Simulation summary

Calculations on an isolated [0001] nanowire with a diameter of 1.24 nm, made of Pd$_2$Si (palladium silicide) (space group P$\bar{6}$2m, hexagonal) (Pd$_{20}$Si$_{10}$ per period, 30 atoms in total) with DFT-r2SCAN yield a DOS at E$_F$ of 0.260 states/(eV atom).

With r2SCAN molecular dynamics, we obtain for the recoil ejection of Hf from the surface of hydroxylated monoclinic HfO$_2$($\bar{1}$11) (2.3 terminal and 2.3 bridging OH per nm²) with OH replaced by Cl at 0.8 per nm² (outward normal recoil of Hf (6 Hf-O, 1 Hf-Cl surface bonds, depth 1.91 Å below the top atom), cell area 1.31 nm², 0 K) (remark: not checked against measurements; may be off, as the trajectory didn't conserve energy well; it passes close to another atom) a threshold recoil energy at which the Hf leaves as HfClO(OH) of 23.1 eV.

Calculations on the recoil ejection of H from the surface of (100) face of silicon, 2×1 reconstructed and covered with one hydrogen per dimer atom, after gaining 1.7 HCl units per square nanometer (PKA: H with 1 H–Si bond to the surface, depth from topmost atom: 0.56 Å, direction: outward normal, cell: 1.18 nm², temperature: 0 K) with r2SCAN molecular dynamics (remark: not checked against measurements) yield an estimated kinetic energy remaining in the outward motion of H once free of the surface, given a recoil of 3.701 eV of 0.09 eV and an estimated kinetic energy remaining in the outward motion of H once free of the surface, given a recoil of 5.207 eV of 1.65 eV.

With DFT (LDA), we obtain for a bilayer of PtSSe (Se-Pt-S from the bottom) on SnS2 in AbC BaC stacking (sites lettered from the bottom, anions in capitals, strained to a common lattice) (remark: not checked against measurements) a valence band edge E$_v$ relative to the vacuum above the top surface of -6.489 eV and a conduction-band minimum (CBM) measured from the upper-surface vacuum level of -6.302 eV.

Calculations on the etch step (*O)SiF3 + HF(g) → *OH + SiF4(g) (HF breaking the last Si-O back bond; once the site has reacted with 3 HF) on α-quartz SiO$_2$(0001) with a bare, siloxane-reconstructed surface (computational cell spanning 1.44 nm² in the surface plane) with r2SCAN+rVV10 (remark: this method missed its lab check on barriers) yield a reaction barrier measured from the adsorbed initial state of 0.95 eV, a TS energy relative to isolated reactants of 0.64 eV, a reverse barrier height measured from the adsorbed product state of 1.17 eV and a largest forward energy span between any two states of the reaction profile, including desorption of 0.95 eV.

With DFT-HSE06, we obtain for vanadium on the Al site in AlN (aluminum nitride) (charge +1, spin 1/2, about Cs symmetry, nucleus: Al with 4 N at 1.87 to 1.93 Å, 3.07 Å from the atom with the most spin, mean of 2 alike) (remark: sensitive to the k-mesh; the isotropic part lacks core polarization) a smallest-magnitude principal component of A(²⁷Al) of 12.8 MHz, an intermediate-magnitude principal value of the ²⁷Al hyperfine tensor of 13.3 MHz and a largest-magnitude principal value of the ²⁷Al hyperfine tensor of 16.9 MHz.

Calculations on a Ga atom (with a share of the trapped electrons; neighbours O at 1.90, 1.91, 2.13 and 2.14 Å; nearest metal Ga at 2.38 Å; 4.44 Å from the defect) at interstitial H (charge -1; as a hydroxyl; nearest metals Ga at 2.3 Å, Ga at 2.4 Å, Ga at 2.6 Å, Ga at 2.7 Å and Zn at 3.1 Å) in amorphous Ga-Zn-O with Ga:Zn = 5:1 with DFT-r2SCAN (remark: not checked against measurements; a learned potential made the glass; metals trap two of the electrons; without the cell's charged background, about 0.2 eV higher per unit of positive charge; with the core hole its sign may differ) yield an initial-state Ga 1s core-level shift (CLS) from the mean Ga binding energy in the defect-free film of 0.01 eV and an initial-state contribution to the Ga 1s binding energy shift, referenced to the same atom with no defect present of -0.61 eV.

With ωB97X-D3(BJ), we obtain for the transition state for the gas-phase protolysis reaction W(CH$_3$)$_6$ + CH$_3$OH → W(CH$_3$O)(CH$_3$)$_5$ + CH$_4$ (on the singlet potential energy surface) a magnitude of the imaginary wavenumber of 1279 cm⁻¹, a r_W–H (extra reactant–reactant bond) of 2.04 angstrom, a bond order (Mayer) of the additional W···H bonding interaction between the reactants of 0.13 and a total Hirshfeld charge of the reactant 1 fragment of 0.01 e.

With ωB97M-V/SMD//B3LYP-D4 with no outer waters and a literature proton hydration energy, we obtain for the dissociation step [Ru(CH$_3$N$_5$)$_2$(OH)$_2$(H$_2$O)$_2$]⁺ = [Ru(CH$_2$N$_5$)(CH$_3$N$_5$)(OH)$_2$(H$_2$O)$_2$] + H⁺ (aqueous) (ligand, in any protonation state: 5-aminotetrazolate) (remark: this method missed its lab check; the method's mean absolute error on like measurements is 4.1 log units) a −log K$_a$ at 25 °C of 3.7 and a standard-state reaction Gibbs free energy (25 °C) of 21.0 kJ/mol.

With PBEsol on HSE06 geometries, we obtain for Y$_\text{Zr}$–Y$_\text{Zr}$ in HfZrO$_4$ (HZO) (space group Pc, monoclinic) (polar orthorhombic phase, Hf and Zr in alternate (001) planes, charge -1, spin 1/2, about C1 symmetry, nucleus: Zr with 7 O at 1.98 to 2.27 Å, 3.09 Å from the atom with the most spin) (remark: this charge is never the stable one) a ⁹¹Zr quadrupole coupling constant C$_Q$ of 26.9 MHz and a Voronoi spin population of the atom of -0.004 electrons.

Calculations on an O atom (bonded to 1 In and 2 Ga; 3.72 Å from the defect) at an O vacancy with one H 3.0 Å away (charge -1; as H on metal; the missing O was bonded to 3 Ga; the metals nearest to the vacant site are Ga at 1.4 Å, Ga at 1.7 Å, Ga at 2.2 Å, Ga at 3.5 Å and Ga at 3.5 Å) in amorphous In-Ga-O with In:Ga = 1:5 with DFT-r2SCAN (remark: such values missed their lab check; a learned potential made the glass; metals trap two of the electrons, and in HSE06 such forms are almost never as stable as charge +1; includes a lasting rearrangement of the glass) yield a ¹⁷O quadrupolar coupling constant C_Q of 4.16 MHz and an electric field gradient asymmetry parameter of 0.36.

Calculations on a Zn atom (bonded to 4 O at 1.89 to 2.09 Å) in a-In–Ga–Zn–O with cation ratio In:Ga:Zn = 3:1:1 (pristine, quenched model 7) with HSE06 on r2SCAN geometries (remark: such values missed their lab check; a learned potential made the glass) yield an electric quadrupole interaction constant C_Q(⁶⁷Zn) of 27.1 MHz.

Calculations on an O atom (bonded to 3 In at 2.04 to 2.21 Å) in amorphous In-Ga-O with In:Ga = 3:1 (pristine, quenched model 8) with HSE06 on r2SCAN geometries (remark: such values missed their lab check; a learned potential made the glass) yield a ¹⁷O quadrupolar coupling constant C_Q of 5.42 MHz.

Calculations on (001)-oriented polar orthorhombic Hf$_{0.5}$Zr$_{0.5}$O$_2$ (space group Pca2_1) between short-circuited (0001)-oriented ruthenium electrodes (8 cation planes thick, ordered alloy, hcp Ru strained to fit the film, abrupt single-domain model, polarization counted from cubic fluorite, polarized from bottom to top, with one O moved from the film's outermost layer into the electrode at the bottom interface, one per 79 Å², neutral cell) with RPBE on r2SCAN+rVV10 geometries (remark: the same calculation in r2SCAN+rVV10 missed its lab check; the electrode is strained by up to 5.9%) yield a ΔE for O transfer (film → electrode) of 3.98 eV.

With DD-PBE0 on HSE06 geometries, we obtain for O$_\text{N}$–Mn$_\text{Ga}$ in GaN (gallium(III) nitride) (charge +1, spin 2, about Cs symmetry, nucleus: Ga with 4 N at 1.94 to 1.97 Å, 3.18 Å from the atom with the most spin, mean of 2 alike) a ⁶⁹Ga quadrupolar coupling constant C$_Q$ of 8.06 MHz and a Voronoi spin population of the atom of 0.010 electrons.

With DFT-HSE06, we obtain for vanadium on the Pb site in orthorhombic PZO (4h Wyckoff site, 8 O neighbours, mean distance 2.73 Å) a nearest-neighbor V-O distance (charge state -2) of 2.06 angstrom and a distance of the V atom from the lattice site, charge -2 of 1.30 angstrom.

Calculations on F$_\text{i}$–v$_\text{Si}$ in 4H-silicon carbide (most favourable atomic arrangement for each defect charge) with DFT-HSE06 (remark: the spin is unsure; not checked against measurements) yield a V$_{rel}$ (q = -1, E$_F$ = VBM) of 7.2 Å³, a relaxation volume at charge -1, Fermi level at the bottom of the conduction band of 6.8 Å³, a biaxial strain coefficient of the formation energy ((001) plane, tensile strain positive) in charge state -1, Fermi energy at the valence-band maximum of -177 meV/%, a strain derivative of the defect formation energy for uniaxial stress along [100] (tensile strain positive), charge state -1, E$_F$ at the VBM, minimum over defect orientations of -85 meV/% and a maximum strain derivative of the defect formation energy over orientations, uniaxial tension along [100], charge state -1, Fermi level at the VBM of -40 meV/%.

Calculations on Au on C's site in C (space group Fd-3m) (charge -1, spin 1, about C3v symmetry, nucleus: C with 4 C at 1.52 to 1.55 Å, 3.94 Å from the atom with the most spin, mean of 6 alike) with r2SCAN on HSE06 geometries yield a Voronoi spin population of the atom of 0.031 electrons.

With RPBE on rescaled r2SCAN geometries, we obtain for the B-N interstitial pair in Ru (ruthenium metal) (space group P6$_3$/mmc, hexagonal) (96-atom host supercell) (remark: not checked against measurements; may not be converged with the cell's size; may not be converged with the k-mesh) a binding energy of the lowest-energy configuration found (positive = attractive) of 0.039 eV.

With PW6B95-D3(BJ)//ωB97X-D3(BJ), we obtain for the gas-phase ligand-exchange reaction TiH$_2$Cl$_2$ + SiH$_4$ → TiH$_3$Cl + SiH$_3$Cl (remark: not checked against measurements) an enthalpy change of the reaction at 298 K of 123.4 kJ/mol.

Calculations on gaseous TaF3(NiPr2) (name: (diisopropylamido)trifluorotantalum) with ωB97M-V//ωB97X-D3(BJ) (remark: not checked against measurements) yield an AEA with rearrangement upon electron attachment of 1.12 eV.

Calculations on a Si vacancy near the interface of Si2N2O on Si(001) (2.1 Å into the Si from interface 2, at a site bonded to 4 Si) with DFT-HSE06 (remark: one site in one model; this method missed its lab check) yield a Fermi energy relative to the Si VBM at which charge states +1 and 0 are equally stable of 0.18 eV, an E$_{CBM}$(Si) − ε(+1/0) of 0.95 eV, an ε(+1/0) − E$_{VBM}$, a-Si$_2$N$_2$O of 1.96 eV and a (+1/0) charge transition level below the CBM of amorphous Si$_2$N$_2$O of 3.04 eV.

Calculations on Sb$_\text{P}$ in InAlP$_2$ (space group P$\bar{4}$m2, tetragonal) with DFT-HSE06 (remark: not converged with the cell's size; a charge may not be stable) yield a (+/0) defect level above the top of the valence band of 0.01 eV and a (+/0) defect level below the bottom of the conduction band of 2.26 eV.

Calculations on an O atom (of a hydroxyl; neighbours Ga at 1.88 Å (which has 4 O), Zn at 2.07 Å (5 O), Zn at 2.27 Å (5 O); H at 1.001 Å; 1.0 Å from the defect) at interstitial H (charge +1; as a hydroxyl; nearest metals Ga at 2.2 Å, Zn at 2.4 Å, Zn at 2.5 Å, Zn at 2.6 Å and Ga at 2.7 Å) in amorphous Ga-Zn oxide (Ga:Zn = 1:1) (1 eV broadening, energy scale calibrated to ZnO's measured peak) with r2SCAN with half a core hole (remark: not checked against measurements; a learned potential made the glass) yield an O K-edge peak absorption cross section (single peak) of 1.47 Mb.

Calculations on vanadium (V, which isn't a vacancy) on Al's site in alpha-Al2O3 (space group R-3c) (net spin 1 μB at charge +1 and 2 μB at charge 0) with HISS (remark: such values missed their lab check) yield an emission FWHM at 0 K for electron capture in charge state +1 of 0.84 eV and an emission linewidth at 0 K for hole capture by the 0 charge state of 0.75 eV.

With r2SCAN on r2SCAN+rVV10 geometries, we obtain for Al in place of Hf at the 180° domain wall on (010) in polar orthorhombic (Pca21) HfO2 (with the tetragonal pattern kept and the polar layers in register, at -1% biaxial strain across the polar axis, charge -1, defect at (0, 0, 0) of the non-polar parent's cell, one defect per 53 Å² of wall) (remark: not checked against measurements; uncorrected for its images' field, which can attract the wall) a magnitude of ΔE between the domains on either side of the wall of 0.001 eV.

Calculations on the etch step (*Ge)(*Si)Ge(OH)2 + H2O(g) → (*Ge)Ge(OH)3 + *SiH (H2O breaking the Ge-Si back bond; once the site has reacted with 1 H2O) on H-terminated Si$_{0.5}$Ge$_{0.5}$(100)-(2×1) with one H per dimer atom (at the Ge (initially O 1.79/1.80 Å, Si 2.40 Å, Ge 2.44 Å) where the 2.40 Å bond breaks, 1.22 nm² cell area) with RPBE//r2SCAN+rVV10 (remark: r2SCAN+rVV10 missed its lab check on barriers; one random arrangement of the alloy) yield a reaction barrier measured from the adsorbed initial state of 1.67 eV, a TS energy relative to isolated reactants of 1.48 eV and a backward activation energy E$_a$,b of 1.04 eV.

Calculations on the gas-phase protolysis MoCl2F2 + HF → MoClF3 + HCl with ωB97X-D3(BJ) yield a distance between the Mo and Cl atoms of the reacting bond in the first reactant of 2.23 angstrom, a MBO of the reacting Mo–Cl bond in reactant 1 of 1.11, a Hirshfeld atomic charge on molybdenum in reactant 1 of 0.81 e, a length of the reacting H–F bond in the second reactant of 0.93 angstrom and a Mayer bond order (MBO) of the reactive H–F bond in the second reactant of 0.97.

With RPBE//rev-vdW-DF2, we obtain for the reaction Ni(iPr-dad)2(g) + 2 H2(g) + 2 SiH4(g) → NiSi2(s) + 8 C2H4(g) + 4 NH3(g) (iPr-dad: 1,4-diisopropyl-1,4-diazabutadiene) (remark: this method missed its lab check, putting depositions too far uphill) a reaction energy (electronic) of -1.05 eV, a free energy change of the reaction at 200 °C, 1 bar of each gas of -6.61 eV, a free energy change of the reaction at 300 °C, 1 bar of each gas of -7.83 eV and a free energy change of the reaction at 400 °C, 1 bar of each gas of -9.02 eV.

With HSE06//r2SCAN+rVV10, we obtain for the reaction O(surface) + 2 HCl(g) → 2 Cl(surface) + H2O(g) on TiO$_2$-terminated tetragonal SrTiO$_3$(001), initially bare, with 2.5 O per nm² each replaced by 2 Cl (simulation cell with a 1.21 nm² cross-section parallel to the surface) (remark: not checked against measurements) an integral reaction energy at this coverage, averaged from zero coverage of -1.70 eV and a mean reaction energy between 0.8 nm⁻² and this coverage of -1.58 eV.

Calculations on Si$_\text{Pb}$ in galena (lead(II) sulfide) (space group Fm$\bar{3}$m, cubic) with HSE06 + a hydrogenic model with r2SCAN's band mass (remark: spin-orbit coupling matters here, and is left out; this method missed its lab check) yield a (2+/+) defect level above the top of the valence band of 0.80 eV, a (2+/+) defect level below the bottom of the conduction band of 0.00 eV, a (+/0) defect level above the top of the valence band of 0.80 eV and a (+/0) defect level below the bottom of the conduction band of 0.00 eV.

Calculations on the elementary step CF$_2$C(O)CHC(CF)O* → CC(O)CHC(CF$_2$)O* + F* on the Al/Cu-terminated θ-CuAl$_2$(101) surface with harmonic transition-state theory on optB88-vdW//rev-vdW-DF2 (remark: the same calculation in rev-vdW-DF2 missed its lab check on barriers) yield a log10 k$_{fwd}$ (s⁻¹) at 200 °C of 11.8, a log10 k$_{fwd}$ (s⁻¹) at 300 °C of 11.9, a log10 k$_{fwd}$ (s⁻¹) at 400 °C of 12.0 and a log10 of the reverse reaction rate per site in s⁻¹ at unit coverages and 300 °C of -8.9.